crystal; system; method; remark; reactive adsorption energy from the gas (negative if exothermic) [eV]
tBuCOOH adsorbed on α-cristobalite SiO2(101) with 2.4 OSiMe3 and 2.4 OH per nm²; coverage 0.61 per nm², reacted: C6H13O2 (with CH3 from the surface, on Si); HSE06-D3//r²SCAN+rVV10; "not checked against measurements; one of several forms of this termination; other products may be lower"; -1.33
GeH4 on the bare NiAl(110) surface; coverage 1.08 per nm², reacted: split into GeH3 (on Ni) and H (on Ni), 1 Ge-H bond opened; vdW-DF2; "the same calculation in r2SCAN+rVV10 missed its lab check; other products may be lower"; -0.16
SiMe3(NMe2) adsorbed on bare AlN(10-10); coverage 1.08 per nm², reacted: split into SiC4H12N (on Al and N) and CH3 (on Al), 1 Si-C bond opened; ωB97M-V//r²SCAN+rVV10; "not checked against measurements; other products may be lower"; -4.01
SiHMe3 adsorbed on bare α-Al2O3(0001); coverage 0.73 per nm², reacted: split into SiC2H7 (on Al and O) and CH3 (on Al), 1 Si-C bond opened; ωB97M-V//r²SCAN+rVV10; "not checked against measurements; other products may be lower"; -1.29
InMe3 adsorbed on fluorinated rutile TiO2(110), with 5.2 terminal F and 5.2 bridging F per nm²; coverage 0.87 per nm², reacted: split into InCH3 (on F and O) and C2H6 (unbound), 2 In-C bonds opened and 1 C-C bond formed; rev-vdW-DF2//r²SCAN+rVV10; "not checked against measurements; depends on the slab's thickness; the surface is metastable, as it has a lower form; other products may be lower"; -3.18
CF3COOH adsorbed on β-Si3N4(0001) with 6.0 NH2 and 6.0 NH per nm²; coverage 0.67 per nm², reacted: split into C2O2F3 (unbound) and H (on N), 1 O-H bond opened; HSE06-D3//r²SCAN+rVV10; not checked against measurements; -1.14
F2 at the mono-H-terminated Si(110) surface, one H per topmost Si; coverage 0.80 per nm², reacted: split into 2 × F (on Si), 1 F-F bond opened; HSE06-D3//r²SCAN+rVV10; not checked against measurements; -7.44
SiMe3Cl adsorbed on fluorinated bixbyite Y2O3(111), with 3.1 bridging F per nm²; coverage 0.52 per nm², reacted: split into SiC3H9 (on O) and Cl (on Y), 1 Si-Cl bond opened; rev-vdW-DF2//r²SCAN+rVV10; "not checked against measurements; other products may be lower"; -1.74
HBr on hydroxylated monoclinic ZrO2(-111) with 4.5 bridging OH per nm²; coverage 0.75 per nm², reacted: split into Br (on Zr) and H (on O), 1 Br-H bond opened; RPBE-D3//r²SCAN+rVV10; "not checked against measurements; other products may be lower"; -1.75
hexafluorobutadiene adsorbed on hydroxylated wurtzite ZnO(10-10), with 3.0 terminal OH, 3.0 bridging OH and 3.0 H2O per nm²; coverage 0.75 per nm², reacted: C4HOF6 (with OH from the surface, on Zn); RPBE-D3//r²SCAN+rVV10; "not checked against measurements; other products may be lower"; -0.74
SiMe3Cl adsorbed on bare rutile SnO2(110); coverage 0.78 per nm², reacted: split into SiC3H9 (on O) and Cl (on Sn), 1 Si-Cl bond opened; ωB97M-V//r²SCAN+rVV10; "not checked against measurements; depends on the slab's thickness; other products may be lower"; -2.88
HCl adsorption complex on clean Cu(110); coverage 0.93 per nm², reacted: split into Cl (on Cu) and H (on Cu), 1 Cl-H bond opened; vdW-DF2; "the same calculation in r2SCAN+rVV10 missed its lab check; other products may be lower"; -1.26
adsorption structure of H2S on bare, non-hydroxylated m-HfO2(-111); coverage 0.76 per nm², reacted: split into SH (on Hf) and H (on O), 1 S-H bond opened; ωB97M-V//r²SCAN+rVV10; "not checked against measurements; other products may be lower"; -1.67
CO precursor or reactant on an unpassivated cubic TaN (100) surface, distorted; coverage 0.65 per nm², reacted: CNO (with N from the surface, on Ta); vdW-DF2; "the same calculation in r2SCAN+rVV10 missed its lab check; the thin slab distorts; the surface is metastable, as it has a lower form; other products may be lower"; -1.68
HCl adsorbed on bare W-terminated WC(0001); coverage 1.14 per nm², reacted: split into Cl (on W) and H (on W), 1 Cl-H bond opened; rev-vdW-DF2; "the same calculation in r2SCAN+rVV10 missed its lab check; other products may be lower"; -3.19
HCOOH on H-precovered Co(0001) at one monolayer, H in fcc hollows; coverage 1.19 per nm², reacted: CH3O2 (with H from the surface, on Co); rev-vdW-DF2; "not checked against measurements; other products may be lower"; 0.00
N2O adsorption complex on clean Ru(0001); coverage 0.99 per nm², reacted: split into N2 (on Ru) and O (on Ru), 1 N-O bond opened; rev-vdW-DF2; "the same calculation in r2SCAN+rVV10 missed its lab check; other products may be lower"; -4.03
atomic F adsorbed on GaN(0001), with three Cl for every four top Ga atoms; coverage 0.95 per nm², reacted: on 1 Ga, Cl came loose from the slab, and in the surface 5 Ga-Cl bonds opened and 3 Ga-Cl bonds formed; r²SCAN+rVV10; "not checked against measurements; the slab has an unscreened polarization field; other products may be lower"; -2.63
SOCl2 adsorption complex on clean W(110); coverage 0.88 per nm², reacted: split into S (on W), O (on W) and 2 × Cl (on W), 1 S-O and 2 S-Cl bonds opened; r²SCAN+rVV10; this method missed its lab check; -12.04
B2H6 on unpassivated amorphous InGaZnO4; coverage 0.86 per nm², reacted: split into B2H5 (on O) and H (on O), 1 B-H bond opened; r²SCAN+rVV10; "not checked against measurements; electrons probably enter the slab's conduction band, so it's sensitive to the cell and method; one small patch, and a learned potential made the glass; other products may be lower"; -1.24
F2 on the bare RuAl(110) surface; coverage 1.00 per nm², reacted: split into 2 × F (on Al and Ru), 1 F-F bond opened; r²SCAN+rVV10; this method missed its lab check; -7.61
NiCp2 adsorbed on bare TiN(100); coverage 0.86 per nm², reacted: split into NiC5H5 (on N) and C5H5 (on Ti), 5 Ni-C bonds opened; rev-vdW-DF2; "the same calculation in r2SCAN+rVV10 missed its lab check; other products may be lower"; -2.35
Si2H6 adsorbed on bare β-Ga2O3(010); coverage 0.73 per nm², reacted: split into Si2H5 (on O) and H (on Ga), 1 Si-H bond opened; RPBE-D3//r²SCAN+rVV10; "not checked against measurements; the surface is metastable, as it has a lower form; other products may be lower"; -2.18
F2 on bare, buckled-dimer Si0.5Ge0.5(100) with p(2×2) periodicity; coverage 0.82 per nm², reacted: split into 2 × F (on Si), 1 F-F bond opened; ωB97M-V//r²SCAN+rVV10; "the same calculation in r2SCAN+rVV10 missed its lab check; one random arrangement of the alloy"; -9.33
CF3COOH adsorbed on Ir(111), with a quarter layer of O in fcc hollows (2×2); coverage 0.98 per nm², reacted: split into C2O2F3 (on Ir) and H (on O), 1 O-H bond opened; rev-vdW-DF2; "not checked against measurements; other products may be lower"; -1.25
Si2H6 adsorbed on bare Mo(110); coverage 0.89 per nm², reacted: split into 2 × SiH3 (on Mo), 1 Si-Si bond opened; RPBE; "the same calculation in r2SCAN+rVV10 missed its lab check; other products may be lower"; -3.59
atomic O adsorbed on GaAs(100)-(2×2), ending in As dimers with one H each; coverage 0.78 per nm², reacted: OH (with H from the surface, on As); RPBE-D3//r²SCAN+rVV10; "not checked against measurements; other products may be lower"; -4.88